Simulation summary

crystal & symmetry & system & theory & remark & result \\
\hline
gas-phase reaction AsMe2(CF3) → AsMe2 + CF3 & - & - & r2SCAN-D4//PBE0-D3(BJ) & - & BDE_298 261.9 kJ/mol \\
N_O in amorphous In-Zn oxide (In:Zn = 1:3) & - & on a fourfold-coordinated O site with Zn (1.95, 2.00, 2.03 Å) and In (2.05 Å) neighbors in the pristine host & HISS & a learned potential made the glass; not checked against measurements, and a related check on crystals missed; one site in one model & reaction energy ΔE for V_O (charge 0) + ½N$_{2}$ → filled site (charge -1) with E$_{F}$ at the conduction band minimum (negative if favourable) 0.00 eV; reaction energy ΔE for V_O (charge +2) + ½N$_{2}$ → filled site (charge -1) with E$_{F}$ at the conduction band minimum (negative if favourable) -0.91 eV \\
*BH$_{2}$OCH(CH$_{2}$N(CH$_{3}$)$_{2}$)(CH$_{3}$) → *dmap + *BH$_{2}$ step on copper (111) & - & dmap: 1-dimethylamino-2-propoxide & optB88-vdW//rev-vdW-DF2 & not checked against measurements & surface reaction energy ΔE, each adsorbate in its own cell 0.85 eV \\
Zr(NMe2)4 adsorbed on bare monoclinic ZrO2(-111) & - & coverage 0.75 per nm², reacted: split into ZrC6H18N3 (on O and Zr) and C2H6N (on Zr), 1 Zr-N bond opened & HSE06-D3//r2SCAN+rVV10 & not checked against measurements; other products may be lower & reaction energy for chemisorption from the gas, with reaction at the surface (negative = exothermic) -4.35 eV \\
S substituting for Ni at the metastable form of the coincidence interface of Si-terminated NiSi2(111) with O-terminated α-quartz SiO2(0001) & - & most stable site, solute coverage 1 atom per 0.88 nm², 7:4 coincidence cell, 19.1° rotation, SiO$_{2}$ strained 2.4% and 2.4% & DFT (r2SCAN) & an idealized interface, with no sites tried inside the SiO2; the partner has distorted; the clean interface may be only metastable & shortest S-Si distance from the solute 2.15 Å; shortest S-Ni distance from the solute 2.16 Å; shortest S-O distance from the solute 2.81 Å; S solute charge from Bader analysis -1.01 e; Voronoi polyhedral volume of the S solute atom 18.4 Å³ \\
Zn$_{2}$SiO$_{4}$ with an amorphous structure & - & reaction Si-O + H2O → Si-OH + H-O of one molecule with one Si-O bond, local environment of one typical 1.62 Å bond: 4 O around the attacked Si, 1 Si and 2 Zn around the leaving O, whose remaining bonds make 120° and 141° with that bond & PBE0-D3(BJ) on r2SCAN+rVV10 geometries & not checked against measurements; a learned potential made the glass; other bonds change too; the search is unsure in glasses with a metal & encounter complex energy relative to the infinitely separated molecule and glass 0.24 eV \\
single H$_{2}$ molecule in an interstitial position in amorphous 1:1 Ga-Zn oxide & - & mean across sites adjacent to voids & hybrid DFT (HSE06) & a learned potential made the glass; not checked against measurements & lowest reaction barrier for forming a metal–hydrogen bond and a hydroxyl from H$_{2}$ in a single step at charge 0 0.65 eV; barrier height of the easiest single hop of H$_{2}$ to a new site, charge state 0 0.75 eV \\
4H-SiC(0001) surface with each topmost Si atom terminated by one H atom & - & etch step (*C)3SiH + F(g) → (*C)3Si• + HF(g) (F• taking H), 0.98 nm² slab model & r2SCAN+rVV10 & on the hexagonally stacked one of this polytype's two terraces & outward dipole difference per cell, μ$_{final}$ − μ$_{initial}$, between the surfaces after and before the step, with any gaseous product desorbed -0.01 e Å \\
NiB & Cmcm & - & rev-vdW-DF2 & - & highest phonon wavenumber, LO-TO splitting not included 776 cm-1; ZPE 0.069 eV per atom; vibrational contribution to the molar entropy at 298 K, per mole of formula units 35.5 J/(mol K) \\
amorphous HfO$_{2}$ surface with an OH density of 6.7 nm⁻² & - & reaction O-H* + HfCp(NMe2)3 → O-Hf(C5H5)(NMe2)2* + HNMe2 (HfCp(NMe2)3 = (cyclopentadienyl)tris(dimethylamido)hafnium) at a full inhibitor layer of butyltrihydroxysilane (bound by Si(nBu)(OH)3 + OH* → SiC4H11O3* + H2O; 4.2 per nm²), less one molecule per cell,, slab cell with a surface area of 1.19 nm² & HSE06-D3(BJ)//r2SCAN+rVV10 & not checked against measurements; a lower path may exist; from a constrained structure, not a true saddle; one patch of a glass that a learned potential made; the reference layer relaxed to a lower form & E$_{TS}$ relative to the separated reactants 3.83 eV; activation energy E$_{a}$ referenced to the adsorbed state 4.74 eV; change in transition-state energy due to the inhibitor (inhibited − uninhibited, most favorable site on each) 5.58 eV \\
amorphous SiO$_{2}$ surface with an OH density of 4.1 nm⁻² & - & reaction O-[C5H13O2Si]* + HfCp2Me2 → O-Hf(C5H5)2Me* + [C5H13O2Si]Me (HfCp2Me2 = bis(cyclopentadienyl)dimethylhafnium) at a full inhibitor layer of trimethoxy(propyl)silane (bound by Si(nPr)(OMe)3 + H* → SiC5H13O2* + CH4O; 2.8 per nm²), less one molecule per cell,, slab cell with a surface area of 1.45 nm² & optB88-vdW//r2SCAN+rVV10 & not checked against measurements; a higher saddle may lie on the way; from a constrained structure, not a true saddle; one patch of a glass that a learned potential made; the slab has a lower form & E$_{TS}$ relative to the separated reactants 1.37 eV; activation energy E$_{a}$ referenced to the adsorbed state 2.44 eV \\
TiN & Fm$\bar{3}$m, No. 225 & relaxed [111] tensile loading at a fixed hydrostatic pressure of 4 GPa, with the pressurized crystal as the stress and strain reference & DFT (r2SCAN) & - & [1$\bar{1}$0] lateral strain at a longitudinal tensile strain of 15% -2.8 % \\
Mo(CO)6(a) → Mo(CO)5(a) + CO(a) on hydrogen-precovered molybdenum (110) at 4.6 H nm⁻² & - & supercell area of 1.75 nm² & rev-vdW-DF2 & - & Mo-C bond length in the transition state (breaking bond) 2.75 Å; magnitude of the imaginary vibrational wavenumber at the saddle point, slab kept rigid 37 cm-1; net atomic Bader charges summed over the adsorbate in the transition state -2.93 e; ΔZPE‡ (forward) 0.00 eV \\
amorphous indium gallium oxide with an atomic In:Ga ratio of 3:1 & - & O atom (bonded to 4 In; 2.92 Å from the defect) at an O vacancy holding two H (charge 0; as two H on metals; the missing O was bonded to 1 In and 2 Ga; nearest metals Ga at 1.8 Å, In at 2.2 Å, Ga at 2.5 Å, Ga at 2.9 Å and Ga at 3.5 Å) & DFT (r2SCAN) & such values missed their lab check; a learned potential made the glass; the sign means little, as η is near 1 & ¹⁷O quadrupolar coupling constant C_Q 2.71 MHz; quadrupole asymmetry parameter η 0.94 \\
B in place of one Co atom 0.2 Å below the Al/Co-terminated CoAl(110) surface & - & - & r2SCAN+rVV10 on rescaled rev-vdW-DF2 geometries & the same calculation in rev-vdW-DF2 missed its lab check on pure metals; the slab may have a lower magnetic state; reference state: run without spin, though it may be magnetic & segregation energy relative to the equivalent site 4.1 Å below the surface (negative if this site is favored) -1.65 eV \\
amorphous InGaZnO4 with 6.9 OH per nm² & - & Cl atom (bonded to Al, and to Ga of the surface) of intact adsorbed AlCl3, coverage 0.86 per nm² & PBEsol ΔSCF on r2SCAN+rVV10 geometries & not checked against measurements; one small patch, and a learned potential made the glass; the surface is metastable, as it has a lower form; a bond of the surface opens & Cl 2p3/2 binding energy minus that of Cl bonded to Al in gaseous AlCl$_{3}$ -2.46 eV \\